DFT results

crystal	space group	system	experimental value	theory	remark	calculated band gap [eV]
CdHgZnTe₃	P3m1	-	-	HSE06@PBE	-	0.85
NbMoSi	Pnma	(001) surface, 4.0 Å film	-	HSE12s	-	0.00
ErSeI	Pmmn	atomically thin sheet, 2 layers	-	HSE06+D3(BJ)	not the ground state	2.97
InAlO₃	R3c	-	-	HISS	-	5.26
Ba₃Sr₃ZrO₈	C2/m	-	-	HSE06 hybrid DFT	-	4.35
Ta₃WMo₂	Cmmm	(100) slab, 11.5 Å film	-	HSE06 hybrid DFT	-	0.00
Co₈Ga	I4/mmm	(001) slab, 7.0 Å film	-	HSE06 hybrid DFT	-	0.00
TiCu₂Ga	Fm3̄m	(110) slab, 8.4 Å film	-	DFT-LDA	-	0.00
ordered Cd₀.₇₅Hg₀.₂₅S₀.₅Se₀.₅	R3m	(112̄0) slab, 6.3 Å film	-	HSE06 hybrid DFT	-	2.21
MgCo₄Sn₆	I4̄2m	(001) slab, 14.0 Å film	-	DFT (PBEsol)	-	0.00
AgAlSe₂	P3m1	-	AgAlSe2 (chalcopyrite, I-42d): band gap 2.55 eV	optB88-vdW	doubtful: the cells may differ in a second way, such as a distortion that only some of them made, so their differences needn't come from the stated change	1.09
RhNi₄	I4/m	-	-	r2SCAN meta-GGA	-	0.00
Sr₃SeTe₂	Immm	(100) slab, 9.1 Å film	-	DFT (PBEsol)	-	1.79
Hg₂OS	I4̄2d	-	-	TPSS	-	0.00
Np₂Pd₂In	P4/mbm	(100) slab, 7.5 Å film	-	DFT-LDA	not the ground state	0.00
AgBi₂O₃F	P2₁/m	(010) slab, 7.1 Å film	-	HSE06 hybrid DFT	-	3.62
Bi2Te3-type In2Te3	R-3m	sheet, 1 layer	bulk In2Te3 (α, F-43m): band gap 1.12 eV (300 K, electrical)	optB88-vdW	-	0.00
K₂HfH₂F₄	Amm2	-	-	optB86b-vdW	-	3.64
FeN4	P-1	(110) surface, 5.3 Å film	-	DFT (PBEsol)	-	0.00
PdNiSn₄	P2₁/c	(010) slab, 13.9 Å film	-	HSE03	-	0.00
UPdGa	P-62m	(10-10) surface, 5.9 Å film	-	DFT (PBEsol)	-	0.00
Sc₅SiSe₄	I4/m	(100) slab, 8.6 Å film	-	HSE06 hybrid DFT	-	0.00
Sc₃SiSe	-	(100)-cut slab, about 15 Å thick (on the ordered crystal's own axes), with Y for the outermost Sc	-	HISS	-	0.00
Li4YLu3Pt4Ge4	P-43m	-	-	r2SCAN meta-GGA	-	0.55
VNi5	Cmmm	(100) surface, 7.0 Å film	-	DFT (PBEsol)	-	0.00
Ba2CdZnO2S2	P3m1	(11-20) surface, 8.2 Å film	-	HISS	-	3.88
La₆CSb₂	Fm3̄m	(111) slab, 17.3 Å film	-	DFT (PBEsol)	-	0.00
MgCdB4	Pmmm	-	-	LAK	-	0.00
marcasite FeS₂	-	-	-	DFT (PBEsol)	-	0.89
Rb₂PdI₆	I4/m	(101) slab, 19.0 Å film	-	r2SCAN meta-GGA	-	0.45
Y5PdCu4	P4/mmm	(110) surface, 4.9 Å film	-	HSE06 hybrid DFT	-	0.00
YScAsTe	R3m	(112̄0) slab, 10.0 Å film	-	DFT (PBEsol)	-	0.00